DFT results

Compound; Symmetry; Case; Theory; Remark; ³³S quadrupolar coupling constant CQ [MHz]; ∫(ρ↑ − ρ↓) dV over the atom's Voronoi cell [electrons]
cubic GaAs; -; sulfur substituting for arsenic neighboring hydrogen at an interstitial site, charge +1, spin 1/2, about C3v symmetry, nucleus: S with 1 H at 1.60 Å and 3 Ga at 2.45 Å, part of the defect and with the most spin; r2SCAN on HSE06 geometries; this charge is never the stable one; -3.98; 0.324
wurtzite AlN; No. 186; lithium substituting for aluminum neighboring sulfur substituting for nitrogen, charge 0, spin 1/2, about Cs symmetry, nucleus: S with 1 Li at 2.17 Å and 3 Al at 2.19 to 2.26 Å, part of the defect, 3.12 Å from the atom with the most spin; DD-PBE0 on HSE06 geometries; -; 6.18; 0.040
4H-SiC; No. 186; sulfur substituting for carbon neighboring interstitial carbon, 4H polytype, charge +1, spin 1/2, on the hexagonal site of C, about C1 symmetry, nucleus: S with 4 Si at 2.14 to 2.20 Å, part of the defect, 2.68 Å from the atom with the most spin; DD-PBE0 on HSE06 geometries; -; 4.83; 0.022
c-Si; -; substitutional indium dopant neighboring a substitutional sulfur dopant, charge 0, spin 1/2, about C3v symmetry, nucleus: S with 3 Si at 2.38 to 2.39 Å and 1 In at 2.69 Å, part of the defect, 2.38 Å from the atom with the most spin; PBEsol on HSE06 geometries; probably depends on the cell's size; 14.7; 0.044
baddeleyite-type HfO2; -; sulfur substituting for oxygen neighboring zirconium substituting for hafnium, charge +1, spin 1/2, on the O site with 3 Hf at a mean 2.08 Å, about C1 symmetry, nucleus: S with 2 O at 2.35 to 2.58 Å, 3 Hf at 2.43 to 2.78 Å and 1 Zr at 2.89 Å, part of the defect and with the most spin; PBEsol on HSE06 geometries; this charge is never the stable one; -28.8; 0.488
zinc-blende GaP; F-43m; N on P's site next to S on P's site, charge 0, spin 1/2, about Cs symmetry, nucleus: S with 4 Ga at 2.40 to 2.59 Å, part of the defect, 2.59 Å from the atom with the most spin; PBEsol on HSE06 geometries; this charge is never the stable one; 5.17; 0.050
diamond-cubic Ge; No. 227; substitutional gallium dopant neighboring a substitutional sulfur dopant, at the measured lattice, charge 0, spin 1/2, about C3v symmetry, nucleus: S with 3 Ge at 2.48 to 2.49 Å and 1 Ga at 2.52 Å, part of the defect, 2.48 Å from the atom with the most spin; DD-PBE0 on HSE06 geometries; "the cell is far too small for this state; sensitive to the k-mesh"; 8.48; 0.052